Calculated properties

When PH3/AlN(10-10) with Al–F capping on every top Al and N–H capping on every top N (undissociated, 1.08 molecules/nm²) is calculated with rev-vdW-DF2//r2SCAN+rVV10 (remark: not checked against measurements), the energy of adsorption, negative when adsorption is favorable is -0.35 eV.